compound, space group, system, method, remark, result
Cu4Ni2Y, I4/mmm, "(101) facet, 11.3 Å thick film", HSE06, -, work function 4.5 eV
MnSe2O5, C2/c, -, HISS, -, magnetic moment 0.6 Bohr magnetons per atom
CuSrGe, P63/mmc, "(11-20) facet, 4.1 Å thick film", HSE06, -, mean density of states in a window of roughly ±0.2 eV centred on EF 0.566 states/eV per atom
SnPt2LaP, P4/nmm, -, PBEsol, -, mean density of states in a window of roughly ±0.2 eV centred on EF 0.525 states/eV per atom
Si8C7Ge, Amm2, "point defect B_C (site 1 of 4), on 1 of 14 sublattice sites", optB88-vdW, doubtful: it includes the strain energy of another functional's geometry, energy of substitution 1.0 eV
Ru3NbTaTi, P4mm, "(110) facet, 6.5 Å thick film", HSE03, doubtful, mean density of states in a window of roughly ±0.2 eV centred on EF 0.600 states/eV per atom
Bi2AcLi2Rb, P-3m1, "(11-20) facet, 7.3 Å thick film", r2SCAN, -, surface energy 0.6 J m-2
In6NAs5, Cm, "point defect Va_As⁰ (site 2 of 3), 36-atom supercell, referenced to the pure elements", r2SCAN, -, ΔEf 2.2 eV
InCoIrSc, F-43m, "point defect In_Sc⁰, calculated in a cell of 32 atoms", HISS, -, mean density of states in a window of roughly ±0.4 eV centred on EF 0.248 states/eV per atom
CaLa6Te8, I4/mmm, "neutral La vacancy, 30-atom cell, from the pure elements", PET-OMAD-S (machine-learned potential), -, ΔEf 2.3 eV
AuCu2Mg, F222, -, PBEsol, -, B0 123 GPa
LuFrS2, P63/mmc, "point defect Hf_Lu, on 1 of 8 sublattice sites", HSE06, "doubtful: the k-mesh, or the interpolation on it, may be too coarse", calculated largest energy gap near the Fermi level 2.502 eV; total spin magnetic moment of the cell 0.500 Bohr magnetons; largest atomic spin magnetic moment 0.080 Bohr magnetons